Computed values

Calculations on tetragonal HfZr$_{2}$Au (space group P4mm) with r²SCAN yield an absolute value of the nuclear quadrupole coupling constant of gold of 277 MHz and a highest nuclear quadrupole resonance frequency of gold of 139 MHz.